Simulation summary

Task: estimate the PET-OMat-S (machine-learned potential) result for BiIn2YTe4 (space group P2/m, No. 10) (remark: without LO-TO splitting).
Answer: highest phonon wavenumber at q = 0 (without LO–TO splitting) 151 1/cm

Task: estimate the PBEsol result for PdAgZnGa (space group F-43m) (remark: without LO-TO splitting).
Answer: highest phonon wavenumber at q = 0 (without LO–TO splitting) 164 1/cm

Task: estimate the HSE12s result for PbNiO3 (lead nickelate) (space group Pm-3m, No. 221) (remark: without LO-TO splitting).
Answer: highest phonon wavenumber at q = 0 (without LO–TO splitting) 495 1/cm

Q: What does PET-OMAD-S (machine-learned potential) give for Zn2Hg2SnS5 (space group C222_1, No. 20) (remark: without LO-TO splitting)?
A: The highest phonon wavenumber at q = 0 (without LO–TO splitting) is 311 1/cm.